Ga(SO4)(OH) (space group C2/c)
functional: DFT-r2SCAN
calculated density: 3.74 g/cm3

NpMnNa2Cl8 (space group P2/m, no. 10)
functional: r2SCAN+U
dNN(Mn–Cl): 2.39 Å
dNN(Np–Cl): 2.60 Å
dNN(Na–Cl): 2.70 Å

GaIn5La2 (space group Amm2, no. 38)
functional: DFT-r2SCAN
density of electronic states at εF: 0.34 per eV per atom

Ba4RhSn (space group C2/c)
functional: DFT-r2SCAN
per-atom electron population of the occupied Sn(5p) states: 4.2
occupied Sn 5p band center relative to the Fermi level: -1.18 eV

Au3Pd3Mg2 (space group Pmmm, no. 47)
functional: DFT-r2SCAN
volume: 16.1 Å³/atom

SnPd4Zr (space group Cmmm, no. 65)
functional: DFT-r2SCAN
density of electronic states at εF: 0.41 per eV per atom

Cu3Au2Zn8 (space group Cmmm)
functional: DFT-r2SCAN
energy width ΔE of the hyperbolic window: 0.00 eV
mean imaginary dielectric constant ε₂ due to interband transitions at wavelengths of 800 to 2500 nm: 56

Fe2La3Si4 (space group C2/m, no. 12)
functional: DFT-r2SCAN
fractional change in magnetic moment per fractional change in volume: 1.18
K: 76.3 GPa

Sn2IrY6 (space group P-62m, no. 189)
functional: DFT-r2SCAN
dNN(Y–Ir): 2.92 Å
dNN(Y–Sn): 3.18 Å

Ca4TeSe3 (space group P2/c, no. 13)
functional: r2SCAN+rVV10
dNN(Ca–Se): 2.92 Å
dNN(Ca–Te): 3.08 Å

Ag2ZrF6 (space group P21/c)
functional: DFT-r2SCAN
average QTAIM atomic volume of Ag: 20.4 Å3
average QTAIM atomic volume of Zr: 9.8 Å3
average QTAIM atomic volume of F: 15.5 Å3

Pd2Ni (space group I4/mmm, no. 139)
functional: DFT-r2SCAN
bulk modulus: 188 GPa

ScPd6Sn (space group P4/mmm)
functional: DFT-r2SCAN
elastic shear modulus: 63.3 GPa
Young's modulus E: 168 GPa
Poisson ratio: 0.33
calculated density: 10.5 g/cm3
K: 164 GPa
AU: 0.66

PdRu2Sc3 (space group P4/mmm, no. 123)
functional: DFT-r2SCAN
interband ε2 at 0.5 eV: 76
interband ε2 at 0.75 eV: 34
interband ε2 at 1 eV: 27
interband ε2 at 1.25 eV: 23
interband ε2 at 1.5 eV: 19
interband ε2 at 2 eV: 13

GaAgTeSe (space group Cc, no. 9)
functional: r2SCAN+rVV10
main component Vzz of the EFG tensor at Ag: 3.83 ×10²¹ V/m²
silver electric field gradient (EFG) asymmetry parameter: 0.18
main component Vzz of the EFG tensor at Ga: -0.179 ×10²¹ V/m²
gallium electric field gradient (EFG) asymmetry parameter: 0.47
Ga quadrupolar coupling constant CQ (absolute value): 0.739 MHz
position of the highest-frequency peak in the gallium NQR spectrum: 0.382 MHz

PdCo2Ti5Zr2 (space group P4/mbm, no. 127)
functional: DFT-r2SCAN
reflectance at a wavelength of 450 nm: 53 %
reflectance at a wavelength of 550 nm: 55 %
reflectance at a wavelength of 633 nm: 57 %
reflectance at a wavelength of 650 nm: 57 %

AgZn8Ga2 (space group C2/m)
functional: DFT-r2SCAN
maximum ρλ over the transport axes: 20.9 ×10⁻¹⁶ Ω m²

Ga2AuBa6N (space group P2_1/c, no. 14)
functional: DFT-r2SCAN
average QTAIM atomic volume of Ba: 33.9 Å3
average QTAIM atomic volume of Au: 41.5 Å3
average QTAIM atomic volume of Ga: 57.8 Å3
average QTAIM atomic volume of N: 20.6 Å3

TiZr3Sb2P2 (space group P3m1, no. 156)
functional: DFT-r2SCAN
density of electronic states at εF: 0.28 per eV per atom

CuPt3Ni2 (space group P4/mmm, no. 123)
functional: DFT-r2SCAN
volume: 13.3 Å³/atom

Ca4Pt (space group I41/amd)
functional: DFT-r2SCAN
DOS at EF with SOC: 0.62 per eV per atom
spin-orbit-corrected cohesive energy E_coh: 3.18 eV atom⁻¹

AlMnCoO4 (space group P4_122, no. 91)
functional: r2SCAN+U
average QTAIM atomic volume of Co: 7.5 Å3
average QTAIM atomic volume of Mn: 11.2 Å3
average QTAIM atomic volume of Al: 3.2 Å3
average QTAIM atomic volume of O: 11.7 Å3

PbGeS3 (space group P2_1/c, no. 14)
functional: r2SCAN+rVV10 shifted to the HSE06 gap
RI (long-wavelength limit): 2.61
high-frequency dielectric constant ε∞: 6.82
index of refraction n for 589 nm light: 2.80
static electronic birefringence: 0.048
Δn at 589 nm: 0.073
Abbe's number: 11

CdRuCl6 (space group C2/m)
functional: DFT-HSE06
calculated bandgap: 2.05 eV